DFT results

one Cs atom on a free-standing pristine MoTe2 monolayer with the trigonal prismatic 1H structure, relaxed adsorption geometry; r2SCAN+rVV10 (remark: the spin state depends on the k-mesh); μ_Cs (Hirshfeld) 0.00 Bohr magnetons; net magnetic moment (spin) 1 Bohr magnetons
single cesium adatom on suspended monolayer HfS2 (1T polytype) without defects, relaxed adsorption geometry; r2SCAN+rVV10 (remark: the spin state depends on the k-mesh); μ_Cs (Hirshfeld) 0.00 Bohr magnetons; net magnetic moment (spin) 1 Bohr magnetons